Simulation summary

1. NiAu2AgIn (space group P3m1): PBEsol wavenumber of the lowest-lying optical phonon at the Brillouin zone centre (negative if imaginary) 64.51 cm⁻¹
2. rhombohedral WRb3O3F3 (space group R3), on the lattice of K3WO3F3: r2SCAN wavenumber of the lowest-lying optical phonon at the Brillouin zone centre (negative if imaginary) 45.84 cm⁻¹, mean electronic dielectric constant ε∞ 2.562, isotropically averaged refractive index n(λ → ∞) 1.601, birefringence n∥ − n⊥ relative to the optic axis -0.065
3. tetragonal NiRhMo2 (space group P4/mmm): PET-OMat-S (machine-learned potential) wavenumber of the lowest-lying optical phonon at the Brillouin zone centre (negative if imaginary) 131.6 cm⁻¹
4. RuPtO4 (space group Cmmm), +2.4% biaxial strain in the (001) plane, other dimensions held: SevenNet-0 (machine-learned potential) wavenumber of the lowest-lying optical phonon at the Brillouin zone centre (negative if imaginary) 130.2 cm⁻¹